DFT results

Compound; System; Theory; Remark; Result
amorphous SiO2 with 4.1 OH/nm²; "band of the O-H stretch of hydrogen-bonded OH bonded to Si (the higher in wavenumber of 2 such; one mode per cell) at the reacting site before the step O-H* + O-Hf(OH)3* → (O)2Hf(OH)2* + H2O (earlier: HfCl4 binds at O-H and loses Cl as HCl, then H2O replaces the grafted group's Cl with OH, releasing HCl (three times)), 1.5 nm² cell"; r²SCAN+rVV10; "not checked against measurements; one small patch, and a learned potential made the glass"; IIR per cell (E ⊥ surface) 25 km/mol
hydroxylated m-HfO2(-111) surface (OH coverage: 2.3 nm⁻² terminal, 2.3 nm⁻² bridging); "band of the bend of OH bonded to two Hf (the highest in wavenumber of 4 such; one mode per cell) at the reacting site after the step O-HfCl3* + H2O → O-HfCl2(OH)* + HCl (earlier: HfCl4 binds at O-H and loses Cl as HCl), 1.3 nm² cell"; PBEsol; "not checked against measurements; the product may have lower forms"; IIR per cell (E ⊥ surface) 51 km/mol
AlN(10-10), with one NH2 on each top Al and one H on each top N; "band of the bend of NH bonded to three Al (the lower in wavenumber of 2 such; one mode per cell) at the reacting site before the step N-H* + MoO2Cl2 → N-MoO2Cl* + HCl, 0.9 nm² cell"; PBEsol; not checked against measurements; IIR per cell (E ⊥ surface) 0.4 km/mol
Si(110) slab with H atoms on the remaining surface sites; "band of the bend of SiH bonded to Ge (mixed with the bend of H bonded to two Si; one mode per cell) at the reacting site after the step SiH2Cl* → SiH* + HCl(g) (at two bonded surface atoms (Ge-SiH2Cl and Ge-H)), 1.3 nm² cell"; r²SCAN+rVV10; "not checked against measurements; the product may have lower forms"; IIR per cell (E ⊥ surface) 2.7 km/mol
amorphous Si3N4 with 4.3 NH2/nm² and 4.3 NH/nm²; band of the wag of NH2 bonded to Si (one mode per cell) at the reacting site before the step N-H* + SiMe3(NMe2) → N-SiMe3* + HNMe2, 1.2 nm² cell; PBEsol; "not checked against measurements; one small patch, and a learned potential made the glass; less sure, as it couples to atoms that were held; rough, from few k-points"; in-plane IR intensity per cell (x + y) 240 km/mol
bare ruthenium (0001) substrate; band of the Mo-O stretch of O bonded to Mo (one mode per cell) at the reacting site after the step MoO2Cl* → MoO2* + Cl* (earlier: MoO2Cl2 dissociates at its bond to Cl), 1.0 nm² cell; PBEsol; "not checked against measurements; the product may have lower forms"; IIR per cell (E ⊥ surface) 74 km/mol
diamond(111), with one H on each top C atom; "band of the rock of CH3 bonded to N (mixed with the antisymmetric N-C stretch of CH3 bonded to N; the 3rd highest in wavenumber of 4 such; 6 modes per cell) at the reacting site after the step C-H* + Hf(NMe2)4 → C-Hf(NMe2)3* + HNMe2, 0.9 nm² cell"; r²SCAN+rVV10; "not checked against measurements; the product may have lower forms"; IIR per cell (E ⊥ surface) 1.3 km/mol
amorphous InGaZnO4 with 6.9 OH/nm²; "band of the bend of OH bonded to Al and In (mixed with the bend of OH bonded to Ga and In; the higher in wavenumber of 2 such; one mode per cell) at the reacting site after the step O-H* + O-AlCl2* → (O)2AlCl* + HCl (earlier: AlCl3 monomer binds at O-H and loses Cl as HCl), 1.2 nm² cell"; PBEsol; "not checked against measurements; one small patch, and a learned potential made the glass; other bonds also changed, which the equation doesn't show; the product may have lower forms; rough, from few k-points"; in-plane IR intensity per cell (x + y) 300 km/mol
adsorbate-free α-Al2O3(0001); "band of the antisymmetric deformation of CH3 bonded to Si (the lower in wavenumber of 2 such; 5 modes per cell) at the reacting site after the step SiMe3Cl → SiMe3* + Cl*, 1.4 nm² cell"; PBEsol; "not checked against measurements; other bonds also changed, which the equation doesn't show; the product may have lower forms; rough, from few k-points"; in-plane IR intensity per cell (x + y) 17 km/mol
bare Mo(110); band of the umbrella of CH3 bonded to three Mo (one mode per cell) at the reacting site after the step AlMe3 → AlMe2* + Me*, 1.1 nm² cell; rev-vdW-DF2; "not checked against measurements; the product may have lower forms"; IIR per cell (E ⊥ surface) 10 km/mol
p(2×2)-O on Ir(111) at a quarter monolayer in fcc hollows; "band of the umbrella of CH3 bonded to Pt (the higher in wavenumber of 2 such; one mode per cell) at the reacting site after the step Pt(MeCp)Me3 → C9H15Pt* + H* (Pt(MeCp)Me3 dissociates at a C-H bond of the ring's methyl), 1.0 nm² cell"; rev-vdW-DF2; "not checked against measurements; the product may have lower forms"; IIR per cell (E ⊥ surface) 32 km/mol
TiN(111), with a full layer of O in the places of the next N, and H on one O in three; "band of the rock of CH3 bonded to Si (mixed with the antisymmetric Si-C stretch of CH3 bonded to Si; the 2nd highest in wavenumber of 3 such; 2 modes per cell) at the reacting site after the step O-H* + SiMe3(NMe2) → O-SiMe3* + HNMe2, 0.9 nm² cell"; PBEsol; "not checked against measurements; an idealized termination; the product may have lower forms"; IIR per cell (E ⊥ surface) 0.0 km/mol